Calculated properties

Calculations on trigonal Fe<sub>2</sub>AlSe<sub>4</sub> (P-3m1) with DFT (r2SCAN) yield a magnetic moment of 0.00 μB/atom.

Calculations on rhombohedral Lu<sub>3</sub>CuO<sub>5</sub> (R-3) with DFT (r2SCAN) yield a magnetic moment of 0.00 μB/atom.

With DFT (r2SCAN), we obtain for LiZn3PN4 (P-43m) a magnetic moment of 0.00 μB/atom.

Calculations on orthorhombic MgAl<sub>2</sub>SiO<sub>6</sub> (Pbca) with DFT (r2SCAN) yield a magnetic moment of 0.00 μB/atom.

Calculations on SrSc2O2 (P4/nmm) with DFT (r2SCAN) (remark: the magnetic order is undecided) yield a magnetic moment of 0.06 μB/atom.

With DFT (r2SCAN), we obtain for monoclinic CaPb<sub>2</sub>IrO<sub>6</sub> (P2<sub>1</sub>/c) a magnetic moment of 0.00 μB/atom.